crystal; case; functional; remark; result
non-crystalline Ga-Zn oxide of metal composition Ga:Zn = 2:1; "Ga atom (neighbours O at 1.84, 1.90 and 1.91 Å; H at 1.62 Å; nearest metal Ga at 2.86 Å; 1.62 Å from the defect) at an O vacancy holding one H (charge 0; as H on metal; the missing O was bonded to 2 Ga and 1 Zn; nearest metals Ga at 1.7 Å, Ga at 1.9 Å, Zn at 2.0 Å, Zn at 3.1 Å and Ga at 3.3 Å)"; LAK on r2SCAN geometries; "a learned potential made the glass; it may ionize in a larger cell; this form is never the stable one in HSE06"; "s-projected atomic spin population (PAW sphere) -0.007 electrons; p-projected spin density integrated over the atomic PAW sphere 0.000 electrons; l = 2 spin population in the atom's PAW augmentation sphere 0.012 electrons"
amorphous Ga-Zn oxide (Ga:Zn = 5:1); "Ga atom (neighbours O at 1.84, 1.86, 1.86 and 1.86 Å; nearest metal Ga at 2.75 Å; 4.21 Å from the defect) at an O vacancy with one H 2.3 Å away (charge 0; as H on metal; the missing O was bonded to 3 Ga; the metals nearest to the vacant site are Ga at 1.6 Å, Ga at 1.7 Å, Ga at 1.9 Å, Zn at 3.2 Å and Ga at 3.3 Å)"; LAK on r2SCAN geometries; "a learned potential made the glass; this form is never the stable one in HSE06"; "s-projected atomic spin population (PAW sphere) 0.003 electrons; p-projected spin density integrated over the atomic PAW sphere 0.003 electrons; l = 2 spin population in the atom's PAW augmentation sphere 0.000 electrons"
amorphous Ga2O3; "Ga atom (neighbours O at 1.89, 1.92, 2.09 and 2.09 Å; nearest metal Ga at 3.05 Å; 1.76 Å from the defect) with the most spin in its sphere at an O vacancy with one H 2.5 Å away (charge 0; as H on metal; the missing O was bonded to 3 Ga; the metals nearest to the vacant site are Ga at 1.8 Å, Ga at 1.8 Å, Ga at 2.5 Å, Ga at 3.1 Å and Ga at 3.4 Å)"; LAK on r2SCAN geometries; "a learned potential made the glass; this form is never the stable one in HSE06"; "s-projected atomic spin population (PAW sphere) 0.137 electrons; p-projected spin density integrated over the atomic PAW sphere 0.092 electrons; l = 2 spin population in the atom's PAW augmentation sphere 0.003 electrons"
amorphous InGaZnO4 with a low mass density of 5.53 g cm⁻³; "Zn atom (neighbours O at 1.85, 1.90 and 1.93 Å; nearest metal Ga at 3.01 Å; 2.41 Å from the defect) at an O vacancy with one H 2.4 Å away (charge 0; as H on metal; the missing O was bonded to 2 In and 1 Zn; the metals nearest to the vacant site are In at 1.9 Å, In at 2.3 Å, Zn at 2.4 Å, In at 3.2 Å and Zn at 3.3 Å)"; r2SCAN meta-GGA; "a learned potential made the glass; this form is never the stable one in HSE06"; "s-projected atomic spin population (PAW sphere) 0.000 electrons; p-projected spin density integrated over the atomic PAW sphere 0.003 electrons; l = 2 spin population in the atom's PAW augmentation sphere 0.005 electrons"
amorphous Ga-Zn oxide (Ga:Zn = 1:1); "Zn atom (neighbours O at 1.92, 1.99 and 2.04 Å; nearest metal Ga at 2.54 Å; 1.7 Å from the defect) at an O vacancy with one H 2.5 Å away (charge 0; as H on metal; the missing O was bonded to 1 Ga and 2 Zn; the metals nearest to the vacant site are Ga at 1.6 Å, Zn at 1.7 Å, Zn at 2.3 Å, Ga at 3.2 Å and Ga at 3.4 Å)"; LAK on r2SCAN geometries; "a learned potential made the glass; this form is never the stable one in HSE06"; "s-projected atomic spin population (PAW sphere) 0.084 electrons; p-projected spin density integrated over the atomic PAW sphere 0.077 electrons; l = 2 spin population in the atom's PAW augmentation sphere 0.003 electrons"
non-crystalline Ga-Zn oxide of metal composition Ga:Zn = 1:5; "Zn atom (neighbours O at 1.98, 1.99, 2.03 and 2.04 Å; nearest metal Zn at 2.84 Å; 3.05 Å from the defect) at an O vacancy with one H 3.4 Å away (charge 0; as H on metal; the missing O was bonded to 1 Ga and 3 Zn; the metals nearest to the vacant site are Ga at 1.6 Å, Zn at 1.9 Å, Zn at 2.4 Å, Zn at 2.5 Å and Zn at 3.3 Å)"; r2SCAN meta-GGA; "a learned potential made the glass; the structure isn't a minimum in HSE06; this form is never the stable one in HSE06"; "s-projected atomic spin population (PAW sphere) 0.002 electrons; p-projected spin density integrated over the atomic PAW sphere 0.002 electrons; l = 2 spin population in the atom's PAW augmentation sphere 0.002 electrons"
amorphous In-Ga oxide (In:Ga = 1:5); "H atom (neighbours Ga at 1.54 Å (which has 3 O), Ga at 2.02 Å (5 O); nearest O at 2.32 and 2.46 Å) at an O vacancy holding one H (charge 0; as H on metal; the missing O was bonded to 3 Ga; nearest metals Ga at 1.9 Å, Ga at 1.9 Å, Ga at 2.5 Å, Ga at 3.3 Å and Ga at 3.5 Å)"; LAK on r2SCAN geometries; "a learned potential made the glass; this form is never the stable one in HSE06"; s-projected atomic spin population (PAW sphere) 0.001 electrons
amorphous 3:1:2 indium-gallium-zinc oxide; "In atom (neighbours O at 2.14, 2.17, 2.18, 2.24 and 2.27 Å; H at 1.93 Å; nearest metal Zn at 3.19 Å; 1.93 Å from the defect) at an O vacancy with one H 2.2 Å away (charge 0; as H on metal; the missing O was bonded to 2 In and 1 Ga; the metals nearest to the vacant site are Ga at 1.7 Å, In at 2.0 Å, In at 2.4 Å, Ga at 3.4 Å and Zn at 3.5 Å)"; LAK on r2SCAN geometries; "a learned potential made the glass; this form is never the stable one in HSE06"; "s-projected atomic spin population (PAW sphere) 0.009 electrons; p-projected spin density integrated over the atomic PAW sphere 0.013 electrons; l = 2 spin population in the atom's PAW augmentation sphere 0.005 electrons"
amorphous In-Ga-Zn oxide (In:Ga:Zn = 3:2:1); "H atom (neighbours Ga at 1.63 Å (which has 4 O), In at 1.84 Å (4 O); nearest O at 2.34 and 2.35 Å) at an O vacancy with one H 3.1 Å away (charge 0; as H on metal; the missing O was bonded to 2 In and 2 Ga; the metals nearest to the vacant site are Zn at 2.2 Å, In at 2.2 Å, In at 2.3 Å, In at 2.5 Å and Ga at 3.6 Å)"; LAK on r2SCAN geometries; "a learned potential made the glass; it may ionize in a larger cell; this form is never the stable one in HSE06"; s-projected atomic spin population (PAW sphere) 0.007 electrons
amorphous 1:2:1 indium-gallium-zinc oxide; "Ga atom (neighbours O at 1.84, 1.92 and 1.93 Å; nearest metal Ga at 2.85 Å; 3.09 Å from the defect) with the most spin in its sphere at an O vacancy holding one H (charge 0; as H on metal; the missing O was bonded to 1 In and 2 Ga; nearest metals Ga at 1.8 Å, Ga at 2.3 Å, Ga at 3.1 Å, In at 3.4 Å and Ga at 3.5 Å)"; r2SCAN meta-GGA; "a learned potential made the glass; this form is never the stable one in HSE06"; "s-projected atomic spin population (PAW sphere) 0.205 electrons; p-projected spin density integrated over the atomic PAW sphere 0.134 electrons; l = 2 spin population in the atom's PAW augmentation sphere 0.001 electrons"
amorphous In-Ga-Zn oxide (In:Ga:Zn = 1:3:6); "Zn atom (neighbours O at 1.88, 1.93 and 2.00 Å; nearest metal Zn at 2.63 Å; 1.56 Å from the defect) at an O vacancy with one H 4.0 Å away (charge 0; as H on metal; the missing O was bonded to 1 Ga and 3 Zn; the metals nearest to the vacant site are Zn at 1.6 Å, Zn at 1.7 Å, Zn at 1.8 Å, Zn at 3.5 Å and Zn at 3.5 Å)"; r2SCAN meta-GGA; "a learned potential made the glass; this form is never the stable one in HSE06"; "s-projected atomic spin population (PAW sphere) 0.012 electrons; p-projected spin density integrated over the atomic PAW sphere 0.034 electrons; l = 2 spin population in the atom's PAW augmentation sphere 0.030 electrons"
non-crystalline Ga-Zn oxide of metal composition Ga:Zn = 1:2; "Zn atom (neighbours O at 1.91, 1.93, 2.11 and 2.48 Å; nearest metal Ga at 2.87 Å; 1.88 Å from the defect) at an O vacancy (charge +1; the missing O was bonded to 1 Ga and 2 Zn; nearest metals Ga at 1.6 Å, Zn at 1.9 Å, Zn at 2.1 Å, Ga at 2.9 Å and Zn at 3.4 Å)"; HSE06 on r2SCAN geometries; "a learned potential made the glass; this form is never the stable one in HSE06"; "s-projected atomic spin population (PAW sphere) 0.008 electrons; p-projected spin density integrated over the atomic PAW sphere 0.026 electrons; l = 2 spin population in the atom's PAW augmentation sphere 0.022 electrons"